Simulation summary

## SrMg₂Rh (Cmcm)
r2SCAN results
a-axis lattice constant: 4.325 angstrom
lattice constant b: 11.22 angstrom
lattice parameter c: 8.075 angstrom
crystallographic density Dx: 4.052 g/cm³
mean nearest-neighbour distance: 2.831 angstrom
minimum interatomic distance: 2.716 angstrom

## Ir₂Al₈Ge(010) surface (C2/m), 21.4 Å slab
r2SCAN results
surface energy σ: 1.32 J/m^2

## ordered GaP₀.₂₅As₀.₇₅ (Pm), tellurium incorporated on the arsenic sublattice (site 5 of 6), on 1 of 12 sublattice sites
r²SCAN+rVV10+SOC results
remark: doubtful: it includes the strain energy of another functional's geometry
substitution energy: 1.42 eV

## BaTiO₃(001) surface (P2₁/m), 12.6 Å slab
PBEsol results
CBM depth below vacuum: 1.55 eV
experiment: BaTiO3 (P4mm): electron affinity = 3.82 eV

## Cs2Tl3Cl5 (C2/m), (100) surface, 13.3 Å film
HSE06 results
surface energy σ: 0.19 J/m^2

## MgRh₂Zn₂(100) surface (P4/mbm), 3.4 Å slab
r2SCAN results
mean nearest-neighbour distance: 2.516 angstrom
film thickness t from the outermost nuclear positions: 2.848 angstrom
minimum interatomic distance: 2.499 angstrom

## YScTe(100) surface (P4/nmm), 6.3 Å slab
HSE06 results
workfunction: 3.37 eV

## MgBiS₂Br (C2/m)
PET-OMat-S (machine-learned potential) results
V/N: 24.6 Å^3/atom

## In₅PAs₂Sb₂(100) surface (Imm2), 4.4 Å slab
r2SCAN results
CBM depth below vacuum: 3.55 eV

## Ca₂BiSbO₆ (R3), neutral calcium antisite on the antimony site, 40 atoms per supercell
PBEsol+SOC results
total magnetization of the cell: 3.004 μB
largest single-site spin moment (m_max): 0.258 μB
maximum on-site orbital magnetic moment (absolute value): 0.001 μB

## Sr3Ca4 (I4/mmm), (101) surface, 9.0 Å film
r2SCAN results
surface energy σ: 0.46 J/m^2

## LiMoOsAl(110) surface (F-43m), 8.5 Å slab
r²SCAN+SOC results
workfunction: 4.04 eV

## Mg2Au4AgZn (P4/mmm), In substituting for Mg (14-fold site), 1 in 8
PBEsol results
mean density of states in a window of roughly ±0.4 eV centred on EF: 0.263 states/eV per atom

## Rb₉BaCu₂Sb₄ (P1), distant dopant pair
HSE06 results
remark: doubtful: it includes the strain energy of another functional's geometry
pair interaction energy (negative = attractive): -1.463 eV

## RuPdAs(110) surface (F-43m), 12.1 Å slab
HSE06 results
remark: doubtful: it includes the strain energy of another functional's geometry
surface energy σ: 1.48 J/m^2

## NbCl₄ (C2/m)
rev-vdW-DF2 results
conduction-band effective mass: 2.15 m_0

## Sr₂TiGaO₆ (Fm-3m), neutral oxygen interstitial, 30 atoms per supercell
r2SCAN results
remark: doubtful: the average over energy may be far from the value at the Fermi level itself, and can even change the other way
mean density of states in a window of roughly ±0.4 eV centred on EF: 0.356 states/eV per atom

## RuIr₆Ni (P4/mmm), neutral iridium vacancy (next to 8 Ir and 4 Ni), 32 atoms per supercell
vdW-DF-cx results
mean density of states in a window of roughly ±0.4 eV centred on EF: 1.141 states/eV per atom

## CsTlCu₂Cl₄(100) surface (I222), 18.4 Å slab
LDA results
computed bandgap energy: 2.41 eV

## YCu₂Ga₂ (I4/mmm)
r2SCAN results
a-axis lattice constant: 4.137 angstrom
lattice parameter c: 9.870 angstrom

## SrHSBr (P6₃mc)
HSE12s results
computed bandgap energy: 5.21 eV

## TaV₂W₃(110) surface (P4/mmm), 8.8 Å slab
SevenNet-l3i5 (machine-learned potential) results
surface energy σ: 3.14 J/m^2

## La₃RuSn(010) surface (P2₁/m), 7.2 Å slab
HSE06 results
mean density of states in a window of roughly ±0.2 eV centred on EF: 0.556 states/eV per atom

## MgTl₂MnF₆ (Fm-3m), sulfur incorporated on the fluorine sublattice, on 1 of 18 sublattice sites
HSE06 results
remark: doubtful
computed largest gap near EF: 1.348 eV
total magnetization of the cell: 16 μB